DFT results

GeNb8(1 1 0) surface [No. 69], 8.3 Å film; GGA-PBEsol; D(E) averaged from about 0.2 eV below to about 0.2 eV above EF 0.970 states/eV per atom
Rh2CuAl [Fm-3m], (110) surface, 4.2 Å film; rev-vdW-DF2 (remark: doubtful); D(E) averaged from about 0.2 eV below to about 0.2 eV above EF 1.203 states/eV per atom
AgMn2Pd6(0 0 1) surface [No. 12], 7.8 Å film; WC (remark: not the ground state); D(E) averaged from about 0.2 eV below to about 0.2 eV above EF 0.706 states/eV per atom; spin polarization P close to the Fermi level -14.96 %; maximum local spin moment 4.050 μB
AgCaGaMg(1 1 0) surface [No. 216], 4.9 Å film; DFT-LDA; D(E) averaged from about 0.2 eV below to about 0.2 eV above EF 0.529 states/eV per atom